Relaxed structures from a DFT study of these cases:
- C on O's site with added H near the interface of amorphous HfO2 on amorphous In3GaZn2O8
- C on O's site near the interface of amorphous HfO2 on amorphous In3GaZn2O8

They can include metastable forms and reference structures, such as a clean host or a free molecule. Learned potentials proposed many of the starting structures, and made any amorphous part.

A periodic cell (CGa10HHf40In30O159Zn20, charge +2, net moment 1 μB), relaxed in r2SCAN:
261
Lattice="11 0 0 0 11 0 0 0 26.6804" pbc="T T T"
In 1.715 9.225 0.237
O 4.361 5.717 0.316
O 5.067 10.982 0.472
Ga 0.83 4.06 0.72
O 3.464 8.24 0.708
In 9.628 1.812 0.917
O 10.499 5.37 0.901
Zn 5.05 1.847 1.024
O 0.409 7.754 1.121
O 6.997 5.289 1.418
Zn 6.907 7.38 1.395
O 7.402 9.627 1.46
O 8.852 7.32 1.608
In 9.605 9.37 1.764
In 1.877 0.924 1.918
O 0.582 2.589 1.902
O 1.944 5.039 1.945
In 4.851 9.485 1.916
O 0.688 10.187 1.883
In 3.646 6.498 2.081
Zn 7.207 0.409 2.198
In 8.875 5.224 2.314
O 9.228 0.383 2.434
O 3.563 2.128 2.372
Zn 5.871 4.094 2.373
Ga 0.724 6.421 2.398
O 6.399 2.255 2.453
O 5.383 7.592 2.741
O 9.139 3.169 2.769
O 3.114 10.388 2.911
Zn 2.994 3.771 3.204
O 2.107 7.293 3.325
O 4.581 4.993 3.454
O 5.755 10.696 3.497
O 10.509 5.846 3.66
In 1.531 9.221 3.676
Zn 4.215 0.851 3.79
Zn 7.701 2.414 3.893
O 10.261 9.056 3.888
In 10.972 3.357 3.972
O 0.661 1.258 4.279
O 7.903 5.565 4.256
In 9.933 0.098 4.461
In 5.788 6.51 4.589
In 9.233 7.338 4.616
O 1.857 3.88 4.738
O 7.983 0.652 4.847
O 7.269 8.019 4.93
In 6.586 9.884 5.228
O 3.491 1.296 5.482
O 7.026 3.065 5.64
O 9.779 3.599 5.7
O 3.902 6.886 5.721
O 1.832 9.325 5.768
Ga 8.099 4.589 5.861
In 2.65 5.216 6.086
In 1.528 1.05 6.205
O 6.327 5.435 6.353
O 4.754 9.651 6.423
O 10.595 0.012 6.536
O 9.939 7.775 6.539
Ga 3.323 8.444 6.513
In 7.654 1.371 6.804
Zn 5.468 3.541 6.827
Ga 4.267 0.388 6.881
Zn 0.237 9.149 6.922
O 7.432 10.306 7.104
O 1.007 5.45 7.322
O 5.604 1.509 7.392
O 3.823 4.236 7.477
In 10.647 3.906 7.636
O 8.767 5.145 7.62
O 2.76 0.299 7.921
O 0.798 2.161 7.948
Zn 6.125 6.34 7.921
Ga 9.218 6.923 7.942
O 8.871 2.195 8.23
O 2.797 8.04 8.262
In 10.309 0.61 8.586
O 7.578 7.483 8.68
Zn 1.516 6.607 8.756
O 6.194 3.692 8.94
In 7.001 9.548 8.938
O 0.446 9.704 8.874
Zn 5.637 1.794 9.347
O 10.579 7.05 9.287
Zn 2.067 1.956 9.412
In 8.13 3.771 9.512
In 2.494 9.854 9.472
O 9.004 10.025 9.53
In 4.21 4.432 9.554
O 5.319 6.338 9.634
O 10.146 4.258 9.832
O 3.916 2.386 9.905
O 6.588 0.331 10.056
O 2.622 5.734 10.177
Ga 10.331 8.828 10.164
O 4.497 9.446 10.176
O 10.183 1.26 10.6
In 3.839 7.456 10.663
O 2.197 0.447 10.79
Ga 9.912 5.931 10.777
In 6.969 7.026 10.879
In 8.418 0.288 11.141
O 2.024 8.365 11.071
O 1.57 3.004 11.186
O 8.065 5.293 11.168
O 9.161 7.636 11.218
O 6.888 9.047 11.178
O 7.674 2.544 11.435
Ga 5.496 10.302 11.505
Zn 0.611 0.349 11.825
In 10.601 3.095 11.875
O 10.708 9.59 11.913
In 3.48 1.904 11.96
O 4.006 4.085 12.03
In 2.031 4.87 12.062
O 10.941 5.415 12.196
O 5.174 6.821 12.334
O 5.379 0.985 12.366
C 8.445 2.831 12.38
In 1.211 8.354 12.949
In 8.984 8.709 13.032
O 8.022 10.64 13.058
O 10.745 1.361 13.218
Ga 4.939 5.144 13.166
Zn 8.019 5.252 13.187
H 8.109 2.495 13.388
O 5.157 9.769 13.44
O 2.139 6.459 13.521
O 2.592 0.966 13.607
O 6.458 4.3 13.706
O 7.646 7.269 13.819
O 1.088 3.816 13.876
Zn 5.806 7.969 13.878
O 10.54 7.6 13.986
Hf 6.282 0.411 14.24
O 9.335 4.653 14.414
Hf 0.143 5.654 14.438
Zn 3.41 10.355 14.382
Hf 1.141 1.952 14.74
O 2.267 8.775 14.716
Zn 9.727 0.632 14.812
O 4.315 5.322 14.916
O 5.248 2.007 15.061
O 7.976 0.425 15.439
Hf 3.12 6.962 15.409
O 0.444 10.891 15.391
Zn 8.368 6.801 15.611
O 4.911 7.962 15.595
O 10.389 2.38 15.707
Hf 5.852 3.96 15.72
O 1.555 5.791 15.998
O 5.609 10.693 16.009
O 2.454 2.47 16.196
O 7.518 2.866 16.334
O 6.982 5.509 16.347
O 10.066 6.02 16.281
O 3.024 10.822 16.294
Hf 9.291 3.922 16.424
Hf 1.356 9.741 16.719
Hf 4.294 1.298 16.79
O 7.665 8.055 16.93
Hf 5.787 8.954 17.156
O 4.7 3.481 17.293
O 2.505 7.861 17.293
Hf 7.808 1.022 17.358
O 10.796 8.332 17.399
O 0.108 4.122 17.615
Hf 0.643 6.465 17.74
O 9.481 10.746 17.661
Hf 1.986 3.37 17.91
O 5.916 1.301 18.213
O 8.62 4.681 18.198
O 9.225 2.125 18.288
Hf 7.067 6.034 18.338
Hf 9.024 8.867 18.319
O 5.306 7.393 18.363
O 7.192 10.078 18.444
O 4.481 9.897 18.495
O 1.28 10.691 18.49
O 3.358 1.937 18.636
O 2.183 5.193 18.761
O 0.89 2.154 19.123
Hf 10.476 0.592 19.255
Hf 5.233 3.021 19.407
O 5.988 4.838 19.353
O 8.332 7.23 19.441
Hf 3.606 8.155 19.367
Hf 10.037 3.709 19.454
O 10.664 5.888 19.518
O 1.476 7.719 19.717
O 10.001 9.514 19.987
Hf 5.884 10.7 20.004
Hf 2.5 0.693 20.059
O 6.831 2.418 20.432
O 4.515 1.047 20.676
O 9.815 1.966 20.724
O 8.688 4.537 20.723
Hf 1.522 5.788 20.674
O 3.625 6.598 20.663
O 2.714 9.715 20.709
O 5.083 9.036 20.876
O 0.641 0.198 21.005
O 0.479 4.008 21.044
O 4.304 3.692 21.117
Hf 9.28 6.379 21.139
Hf 0.7 9.089 21.183
O 7.332 10.655 21.335
O 2.303 1.94 21.687
Hf 7.476 3.454 21.948
O 0.098 6.991 21.879
Hf 0.324 2.15 22.081
O 7.997 7.632 22.06
Hf 4.413 5.489 22.207
O 6.425 5.185 22.375
O 2.269 5.638 22.547
Hf 4.148 2.146 22.628
Hf 3.904 9.122 22.568
Hf 8.197 9.542 22.644
O 1.959 8.562 22.802
O 10.211 9.403 22.775
O 4.193 0.022 23.076
O 8.884 5.412 23.076
O 6.188 2.341 23.212
O 8.88 2.63 23.257
O 4.815 7.362 23.257
O 4.039 4.043 23.604
O 0.6 0.666 23.708
O 0.437 3.248 23.806
Hf 7.263 6.588 23.786
Hf 1.349 6.869 23.831
O 8.613 10.929 24.236
O 7.28 8.649 24.251
O 3.211 1.823 24.53
Hf 9.719 4.204 24.522
Hf 7.513 1.707 24.664
Hf 10.5 10.243 24.674
O 3.742 9.181 24.828
O 6.129 0.18 24.889
O 10.935 5.898 24.906
O 5.758 5.782 24.974
O 2.801 6.293 25.054
Hf 4.123 0.102 25.222
Hf 1.176 1.883 25.249
O 0.576 8.492 25.224
O 8.055 3.498 25.491
O 8.394 6.255 25.496
Hf 3.863 4.298 25.577
Hf 4.49 7.365 25.565
Hf 7.271 9.881 26.054
O 10.846 0.554 26.187
O 10.603 3.111 26.18
O 9.282 9.133 26.206
O 5.308 3.131 26.315
O 2.18 3.483 26.275
Zn 6.772 4.693 26.28
Hf 10.028 7.092 26.345
O 2.384 0.286 26.48
O 6.034 8.276 26.539
O 7.913 0.945 26.63

A periodic cell (CGa10HHf40In30O159Zn20, charge +4, net moment 1 μB), relaxed in r2SCAN:
261
Lattice="11 0 0 0 11 0 0 0 26.6804" pbc="T T T"
O 4.374 5.743 0.338
In 1.728 9.241 0.253
O 5.081 0.004 0.507
Ga 0.842 4.075 0.733
O 3.48 8.264 0.733
In 9.64 1.823 0.925
O 10.511 5.386 0.908
Zn 5.047 1.869 1.055
O 0.423 7.772 1.141
O 7.007 5.306 1.422
Zn 6.919 7.391 1.41
O 7.41 9.649 1.481
O 8.865 7.342 1.638
In 9.613 9.394 1.769
In 1.893 0.94 1.933
O 0.597 2.603 1.918
O 0.694 10.21 1.893
O 1.954 5.063 1.95
In 4.864 9.511 1.952
In 3.643 6.524 2.096
Zn 7.197 0.424 2.22
In 8.886 5.234 2.308
O 9.225 0.405 2.45
O 3.572 2.138 2.419
Zn 5.872 4.127 2.386
Ga 0.73 6.434 2.413
O 6.407 2.281 2.46
O 9.153 3.182 2.763
O 5.385 7.614 2.751
O 3.119 10.404 2.941
Zn 3.002 3.797 3.213
O 2.103 7.306 3.36
O 4.58 5.024 3.469
O 5.761 10.714 3.55
O 10.512 5.863 3.668
In 1.526 9.237 3.672
Zn 4.211 0.858 3.84
Zn 7.713 2.438 3.878
O 10.272 9.084 3.898
In 10.982 3.356 3.965
O 7.908 5.604 4.233
O 0.673 1.256 4.295
In 9.929 0.123 4.456
In 5.769 6.578 4.595
In 9.221 7.363 4.572
O 1.837 3.937 4.721
O 7.975 0.667 4.858
O 7.279 8.073 4.916
In 6.612 9.918 5.295
O 3.492 1.294 5.544
O 7.004 3.102 5.605
O 9.752 3.584 5.665
O 3.848 6.958 5.711
Ga 8.078 4.626 5.825
O 1.811 9.43 5.779
In 2.588 5.301 6.051
In 1.525 0.941 6.211
O 6.327 5.523 6.306
O 4.769 9.692 6.449
O 10.536 0.02 6.533
O 9.895 7.781 6.516
Ga 3.309 8.516 6.517
Zn 5.448 3.617 6.748
In 7.656 1.43 6.775
Ga 4.296 0.418 6.946
Zn 0.179 9.155 6.902
O 7.484 10.37 7.2
O 5.626 1.595 7.428
O 3.76 4.231 7.376
O 1.002 5.459 7.376
In 10.649 3.888 7.58
O 8.776 5.127 7.574
O 0.776 2.127 7.914
Ga 9.162 6.913 7.902
O 2.785 0.26 7.986
Zn 6.126 6.192 8.021
O 8.872 2.235 8.196
O 2.735 8.091 8.24
In 10.228 0.602 8.596
O 6.192 4.152 8.702
O 7.551 7.454 8.716
Zn 1.45 6.665 8.821
O 0.354 9.75 8.838
In 7.118 9.554 9.042
O 10.454 6.981 9.245
Zn 2.138 1.872 9.266
Zn 5.538 1.556 9.352
In 8.049 3.785 9.423
In 4.176 4.487 9.412
In 2.43 9.746 9.522
O 5.162 6.465 9.708
O 10.077 4.215 9.841
O 8.985 10.127 9.82
O 5.488 10.697 9.788
O 3.942 2.461 9.857
O 2.55 5.65 10.191
Ga 10.471 8.774 10.252
O 10.27 1.361 10.565
O 6.989 2.218 10.575
O 2.22 0.454 10.716
Ga 9.883 5.916 10.771
O 1.273 8.122 10.782
In 6.923 6.904 10.864
In 3.667 7.17 11.085
O 1.633 2.985 11.151
O 8.061 5.194 11.23
O 6.757 8.902 11.175
O 9.204 7.621 11.274
O 3.657 9.175 11.266
Ga 5.302 9.969 11.501
In 8.922 0.249 11.657
In 10.643 3.092 11.668
C 6.952 1.878 11.848
In 3.44 1.974 11.855
Zn 0.825 0.416 11.995
O 4.033 4.041 12.099
In 2.039 4.796 12.114
O 10.645 9.779 12.082
O 10.875 5.233 12.192
O 5.887 1.202 12.312
O 5.329 6.709 12.45
H 7.36 2.614 12.557
In 1.251 8.363 12.835
O 10.601 1.506 13.147
O 2.555 6.606 13.132
In 9.045 8.537 13.142
Ga 4.941 5.073 13.278
Zn 7.956 5.168 13.257
O 8.033 10.358 13.301
O 2.548 0.953 13.449
O 5.197 9.944 13.439
O 6.437 4.174 13.806
O 1.207 3.848 13.915
O 7.668 7.162 13.9
O 10.678 7.462 13.891
Zn 5.868 8.006 13.875
Zn 3.396 10.368 14.324
Hf 6.404 0.398 14.39
O 9.308 4.453 14.394
Hf 0.029 5.539 14.427
O 2.275 8.775 14.594
Hf 1.172 1.983 14.75
Zn 9.806 0.618 14.947
O 4.294 5.311 14.998
O 5.239 1.949 15.115
Hf 3.156 7.024 15.349
O 0.531 10.896 15.307
O 8.052 0.527 15.523
O 4.946 8.024 15.562
O 10.485 2.37 15.741
Zn 8.295 6.736 15.705
Hf 5.816 3.931 15.821
O 1.518 5.907 15.823
O 5.714 10.679 16.092
O 2.466 2.398 16.196
O 10.014 5.946 16.231
O 3.078 10.757 16.229
O 7.483 2.869 16.441
O 6.9 5.508 16.426
Hf 9.294 3.856 16.482
Hf 1.381 9.725 16.732
Hf 4.31 1.215 16.858
O 7.692 8.062 16.96
O 2.508 7.884 17.202
Hf 5.82 8.924 17.203
O 4.614 3.447 17.352
O 10.809 8.309 17.368
Hf 7.823 1.028 17.462
O 0.182 4.151 17.581
Hf 0.678 6.436 17.69
O 9.514 10.757 17.684
Hf 2.069 3.359 17.916
O 8.666 4.71 18.203
O 5.926 1.283 18.273
O 9.287 2.168 18.256
Hf 7.082 6.02 18.41
O 5.325 7.383 18.396
Hf 9.063 8.864 18.352
O 4.503 9.911 18.498
O 7.226 10.069 18.49
O 1.319 10.7 18.466
O 3.37 1.872 18.657
O 2.219 5.224 18.705
O 0.93 2.181 19.119
Hf 10.532 0.613 19.263
O 6.005 4.806 19.38
Hf 3.653 8.172 19.437
Hf 5.242 2.994 19.47
Hf 10.108 3.742 19.467
O 10.711 5.91 19.496
O 8.359 7.242 19.472
O 1.542 7.745 19.708
O 10.054 9.521 19.988
Hf 5.907 10.699 20.047
Hf 2.53 0.697 20.121
O 6.872 2.416 20.448
O 4.544 1.058 20.716
O 9.856 1.99 20.708
O 8.725 4.548 20.715
Hf 1.568 5.811 20.664
O 3.663 6.576 20.668
O 2.74 9.731 20.746
O 5.089 9.029 20.893
O 0.661 0.209 21.012
O 0.524 4.032 21.041
O 4.315 3.692 21.149
Hf 9.316 6.388 21.163
Hf 0.728 9.092 21.208
O 7.352 10.654 21.363
O 2.321 1.95 21.724
O 0.142 7.008 21.861
Hf 7.518 3.469 21.964
Hf 0.338 2.166 22.111
O 8.032 7.632 22.081
Hf 4.437 5.497 22.249
O 6.451 5.19 22.388
O 2.29 5.653 22.548
Hf 3.921 9.136 22.623
Hf 4.174 2.159 22.675
Hf 8.223 9.541 22.671
O 1.984 8.574 22.829
O 10.24 9.407 22.786
O 4.217 0.037 23.107
O 8.912 5.409 23.076
O 6.221 2.354 23.219
O 8.927 2.634 23.257
O 4.833 7.372 23.274
O 4.06 4.053 23.636
O 0.615 0.684 23.718
O 0.468 3.271 23.822
Hf 7.288 6.591 23.808
Hf 1.377 6.871 23.849
O 8.639 10.931 24.248
O 7.3 8.652 24.269
Hf 9.742 4.219 24.541
O 3.234 1.834 24.563
Hf 7.544 1.708 24.669
Hf 10.525 10.253 24.69
O 6.15 0.194 24.913
O 10.958 5.911 24.918
O 3.764 9.194 24.853
O 5.779 5.796 24.992
O 2.825 6.301 25.067
O 0.596 8.5 25.241
Hf 4.146 0.117 25.259
Hf 1.196 1.896 25.268
O 8.068 3.506 25.485
O 8.427 6.255 25.503
Hf 3.872 4.317 25.61
Hf 4.514 7.377 25.595
Hf 7.292 9.893 26.073
O 10.867 0.564 26.2
O 10.619 3.122 26.194
O 9.301 9.146 26.224
O 2.195 3.489 26.301
Zn 6.785 4.686 26.292
O 5.313 3.157 26.356
Hf 10.053 7.108 26.358
O 2.402 0.299 26.505
O 7.938 0.957 26.636
O 6.055 8.292 26.558

A periodic cell (CGa10HHf40In30O159Zn20, charge -1), relaxed in r2SCAN:
261
Lattice="11 0 0 0 11 0 0 0 26.6804" pbc="T T T"
O 4.34 5.722 0.319
In 1.715 9.248 0.273
O 5.055 -0.001 0.51
Ga 0.83 4.075 0.74
O 3.462 8.246 0.712
O 10.495 5.383 0.91
In 9.614 1.829 0.956
Zn 5.048 1.87 1.066
O 0.395 7.773 1.124
O 6.986 5.292 1.427
Zn 6.896 7.388 1.427
O 7.412 9.64 1.471
O 8.844 7.329 1.582
In 9.603 9.376 1.802
O 0.555 2.613 1.912
In 4.841 9.489 1.945
O 0.686 10.195 1.911
In 1.837 0.946 2.025
O 1.926 5.037 1.986
In 3.642 6.485 2.095
Zn 7.211 0.411 2.258
In 8.865 5.253 2.334
O 3.538 2.156 2.382
Ga 0.717 6.443 2.405
O 9.22 0.394 2.48
O 6.385 2.254 2.523
Zn 5.917 4.105 2.459
O 5.361 7.591 2.747
O 9.103 3.183 2.759
O 3.11 10.393 2.928
Zn 3.002 3.78 3.3
O 2.106 7.324 3.282
O 4.574 4.999 3.456
O 5.775 10.691 3.513
O 10.498 5.891 3.667
In 1.532 9.228 3.731
Zn 4.258 0.866 3.772
O 10.254 9.068 3.892
Zn 7.72 2.407 3.989
In 10.942 3.393 3.985
O 0.654 1.274 4.232
O 7.872 5.596 4.226
In 9.919 0.11 4.529
In 5.744 6.564 4.652
In 9.221 7.35 4.684
O 1.825 3.882 4.801
O 7.262 8.078 4.813
O 7.986 0.682 4.956
In 6.623 9.924 5.294
O 3.446 1.35 5.393
O 7.024 3.064 5.694
O 9.755 3.636 5.658
O 3.819 6.867 5.684
O 1.837 9.177 5.78
Ga 8.047 4.629 5.852
In 1.502 1.311 6.204
In 2.562 5.239 6.215
O 6.278 5.49 6.34
O 4.705 9.681 6.284
O 10.683 0.063 6.507
O 9.86 7.974 6.545
Ga 3.356 8.409 6.564
Ga 4.177 0.387 6.787
Zn 5.456 3.575 6.834
In 7.564 1.385 7.031
Zn 0.303 9.181 6.966
O 7.447 10.289 7.154
O 5.479 1.532 7.345
O 8.775 5.37 7.406
O 0.949 5.562 7.421
O 3.767 4.174 7.47
In 10.488 4.007 7.713
O 2.669 0.333 7.809
O 0.819 2.332 7.908
Ga 9.116 7.099 7.946
O 8.998 2.305 8.153
Zn 6.415 6.037 8.157
O 2.91 8.066 8.343
In 10.286 0.568 8.539
O 6.308 4.049 8.733
O 7.506 7.577 8.738
O 0.508 9.735 8.844
Zn 1.388 6.7 8.95
In 7.013 9.688 9.086
Zn 5.271 1.241 9.319
O 10.387 7.052 9.277
Zn 1.984 2.036 9.432
In 2.587 9.898 9.448
In 4.306 4.454 9.511
O 7.106 0.807 9.577
O 4.765 10.328 9.646
O 9.084 9.996 9.719
O 10.032 4.313 9.791
O 5.275 6.402 9.766
O 3.941 2.453 9.901
In 7.911 3.393 9.884
O 2.631 5.618 10.168
Ga 10.514 8.782 10.27
O 10.554 1.162 10.457
O 1.367 7.946 10.698
O 2.328 0.499 10.757
Ga 9.759 5.926 10.812
In 3.692 7.326 10.765
In 6.959 7.071 11.064
O 6.554 9.083 11.122
In 8.548 0.501 11.208
O 1.535 3.01 11.211
O 7.976 5.326 11.191
O 9.157 7.699 11.334
In 10.434 2.979 11.624
Ga 5.062 10.079 11.56
O 3.45 9.132 11.716
Zn 0.755 0.35 11.822
H 6.159 1.596 11.756
C 8.247 2.519 11.838
In 3.429 2.027 11.937
O 3.979 4.117 12.128
In 1.949 4.867 12.062
O 10.847 9.652 12.059
O 5.477 1.026 12.189
O 10.862 5.359 12.217
O 5.192 6.861 12.473
In 1.398 8.361 12.793
Zn 8.048 4.044 12.989
In 9.142 8.756 13.138
O 8.039 10.56 13.065
O 10.918 1.431 13.189
Ga 4.895 5.212 13.257
O 2.343 6.531 13.397
O 2.708 1.074 13.627
O 5.212 9.989 13.587
O 6.377 4.354 13.839
Zn 5.811 8.116 13.91
O 1.214 3.955 13.968
O 7.641 7.641 13.995
O 10.718 7.606 13.977
Hf 6.499 0.445 14.252
Hf 0.032 5.671 14.393
Zn 3.403 10.403 14.367
O 9.189 4.735 14.46
Zn 9.839 0.734 14.672
Hf 1.206 2.092 14.691
O 2.256 8.824 14.727
O 4.286 5.341 15.039
O 5.286 1.978 15.076
O 8.168 0.441 15.43
Hf 3.121 7.002 15.38
Zn 8.266 6.67 15.488
O 0.525 10.999 15.452
O 4.894 8.052 15.633
O 10.437 2.478 15.656
Hf 5.837 3.951 15.752
O 1.507 5.905 15.932
O 5.908 10.785 16.148
O 2.5 2.415 16.239
O 10.025 6.012 16.315
O 3.168 10.76 16.325
O 7.52 2.84 16.367
Hf 9.284 3.925 16.425
O 6.958 5.48 16.422
Hf 1.403 9.767 16.673
Hf 4.378 1.271 16.817
O 7.669 7.971 17.021
Hf 5.839 8.947 17.177
Hf 7.83 0.959 17.339
O 2.555 7.851 17.344
O 4.684 3.451 17.351
O 10.845 8.335 17.393
O 0.145 4.118 17.626
Hf 0.64 6.449 17.695
O 9.515 10.707 17.676
Hf 2.034 3.338 17.924
O 8.635 4.652 18.24
O 5.963 1.301 18.298
O 9.257 2.083 18.291
Hf 9.061 8.828 18.313
Hf 7.094 6.04 18.365
O 5.331 7.396 18.409
O 4.531 9.895 18.539
O 7.252 10.055 18.514
O 1.329 10.681 18.502
O 3.389 1.905 18.677
O 2.203 5.188 18.757
O 0.918 2.141 19.14
Hf 10.511 0.566 19.249
Hf 3.603 8.149 19.324
Hf 5.256 3.02 19.431
Hf 10.062 3.683 19.447
O 6 4.842 19.385
O 10.685 5.874 19.534
O 8.372 7.215 19.49
O 1.479 7.719 19.751
O 10.03 9.495 20.001
Hf 5.932 10.71 20.033
Hf 2.531 0.671 20.074
O 6.845 2.444 20.499
O 4.544 1.044 20.725
O 9.848 1.941 20.733
Hf 1.536 5.784 20.654
O 3.638 6.61 20.66
O 2.751 9.695 20.725
O 8.734 4.509 20.758
O 5.144 9.065 20.942
O 0.671 0.182 21.022
O 4.294 3.694 21.132
O 0.506 3.995 21.056
Hf 9.304 6.361 21.147
Hf 0.72 9.08 21.19
O 7.377 10.691 21.379
O 2.322 1.926 21.71
O 0.105 6.985 21.907
Hf 7.495 3.482 21.993
Hf 0.347 2.146 22.084
O 8.03 7.623 22.094
Hf 4.41 5.497 22.197
O 6.421 5.203 22.387
O 2.277 5.646 22.543
Hf 4.16 2.15 22.643
Hf 3.927 9.132 22.573
Hf 8.213 9.538 22.662
O 1.975 8.565 22.822
O 10.225 9.408 22.802
O 4.19 0.033 23.113
O 8.864 5.382 23.101
O 6.194 2.359 23.256
O 8.891 2.617 23.291
O 4.817 7.36 23.279
O 4.043 4.056 23.612
O 0.615 0.668 23.738
O 0.442 3.245 23.821
Hf 7.258 6.593 23.802
Hf 1.351 6.874 23.825
O 7.271 8.656 24.266
O 8.614 10.925 24.263
Hf 9.73 4.198 24.541
O 3.22 1.844 24.561
Hf 7.519 1.71 24.689
Hf 10.507 10.248 24.695
O 6.129 0.189 24.924
O 10.932 5.907 24.909
O 3.755 9.192 24.851
O 5.76 5.783 24.997
O 2.801 6.297 25.053
O 0.585 8.503 25.242
Hf 4.12 0.114 25.255
Hf 1.178 1.884 25.282
O 8.057 3.506 25.513
O 8.391 6.276 25.504
Hf 3.864 4.297 25.582
Hf 4.484 7.37 25.58
Hf 7.277 9.884 26.074
O 10.835 0.564 26.212
O 10.602 3.116 26.198
O 9.286 9.145 26.219
O 5.305 3.129 26.331
O 2.171 3.508 26.284
Zn 6.761 4.687 26.302
Hf 10.024 7.108 26.352
O 2.375 0.302 26.502
O 6.034 8.283 26.557
O 7.915 0.958 26.654
